DFT results

compound  method  shortest adsorbate-surface Ta-Ta bond length [Å]  nearest-neighbour Ta_ads–Al_surf distance [Å]  nearest-neighbour N_ads–Al_surf distance [Å]  internal Ta-C bond length of the adsorbate [Å]  longest tantalum-nitrogen bond length in the adsorbate [Å]  longest carbon-nitrogen bond length in the adsorbate [Å]
Ta(CH3NCH2)(N(CH3)2) on the Al-termination of Al3Ta(110)  rev-vdW-DF2  2.67  2.79  1.96  2.19  2.15  1.48